Simulation summary

[DFT (r2SCAN)] CrMoN2 (space group P63/mmc), P-3m1 order with 25% unlike pairs (remark: doubtful): near-Fermi-level density of states (DOS, window half-width ≈ 0.4 eV) = 0.630 states/eV per atom